Calculated properties

Formula; System; Method; Remark; Result
unsupported 6-cation-layer slab model of the rutile (P42/mnm) SnO2 (101) surface; replacement of 3 O by 2 N at an areal density of 1 per 27 Å² on each face; r2SCAN+rVV10; not checked against measurements; "mean bond length of N bound to 4 cations (inside the film) 2.08 Å; mean Bader charge of N bound to 4 cations (inside the film) -1.60 e"
a free-standing (001) film of 6 cation layers cut from θ (C2/m) Al2O3; indexed on a 11.8 × 2.9 × 5.6 Å cell, 2×1 cell, with 1 × (3 O replaced by 2 N) on each face per 34 Å² cell; r2SCAN+rVV10; not checked against measurements; "average metal–nitrogen bond distance for surface N bonded to 4 cations 1.91 Å; Bader partial charge averaged over surface nitrogen atoms bridging 4 cations -2.40 e; average metal–oxygen bond distance for surface O bonded to 2 cations 1.78 Å; Bader partial charge averaged over surface oxygen atoms bridging 2 cations -1.61 e; average metal–oxygen bond distance for surface O bonded to 3 cations 1.87 Å; Bader partial charge averaged over surface oxygen atoms bridging 3 cations -1.67 e"